{"compound": "YAlN2", "space_group": "P3m1", "method": "SevenNet-0 (machine-learned potential)", "mean atomic volume [A^3/atom]": 14.6}
{"compound": "R-Nb₂O₅(100) slab", "system": "film thickness 19.4 Å", "measured": "Nb2O5 (phase not stated): ionisation energy 7.79 eV", "method": "PBE", "VBM depth below vacuum [eV]": 5.85}
{"compound": "HfPtS₄", "system": "two-dimensional crystal", "method": "PBEsol", "calculated band gap [eV]": 0.83}
{"compound": "Hf₂Zr₂WC₅", "space_group": "R-3m", "method": "r2SCAN", "DOS within ~0.4 eV of EF [states/eV per atom]": 0.206}
{"compound": "TaVP₂", "space_group": "Imm2", "method": "PET-OMat-S (machine-learned potential)", "K0 [GPa]": 177}
{"compound": "InN", "system": "(110)-oriented slab, ca. 11 Å thick, outermost indium exchanged for scandium", "method": "LAK", "calculated minimum vertical band gap [eV]": 1.035}
{"compound": "InGaSe₂", "space_group": "R3m", "system": "two-dimensional crystal, 2L", "method": "PBE", "remark": "doubtful", "VBM depth below vacuum [eV]": 5.75}
{"compound": "InS", "space_group": "P-6m2", "system": "two-dimensional crystal, 3L", "method": "PET-OMAD-S+D3(BJ) (machine-learned potential)", "cleavage energy [J/m^2]": 0.48}
{"compound": "Ru2NiAl3", "space_group": "Cmmm", "method": "MACE-MPA-0 (machine-learned potential)", "mean atomic volume [A^3/atom]": 13.1}
{"compound": "ZrNb₃C₄", "space_group": "R-3m", "system": "Sc replacing Nb (site 2 of 2), 1 out of 12", "method": "WC", "remark": "doubtful: it includes the strain energy of another functional's geometry", "substitution energy E_sub [eV]": -0.77}
{"compound": "Sb4S3Te3", "space_group": "C2/m", "system": "(010) surface, 8.1 Å film", "method": "HSE06", "calculated band gap [eV]": 1.32}
{"compound": "Fe₃CoPdNi(010) slab", "space_group": "Amm2", "system": "film thickness 3.6 Å", "method": "PBEsol", "DOS within ~0.2 eV of EF [states/eV per atom]": 1.084, "spin polarisation of the electronic states near the Fermi level [%]": -66.40, "maximum site-projected spin moment [μB]": 2.974}